DFT results

[the learned potential PET-MAD, at its own relaxed structure and not DFT's] BaRuC in P42/mmc: MLIP-relaxed volume = 21.82 Å3/atom, formation energy from a machine learning potential at its own optimized geometries = 0.374 eV/atom, energy relative to competing phases from a machine-learning potential at its own optimized geometries = 436 meV per atom
[the learned potential PET-MAD, at its own relaxed structure and not DFT's] CdAuLa6 in P4/mmm, No. 123: MLIP-relaxed volume = 31.74 Å3/atom, formation energy from a machine learning potential at its own optimized geometries = -0.275 eV/atom, energy relative to competing phases from a machine-learning potential at its own optimized geometries = 76 meV per atom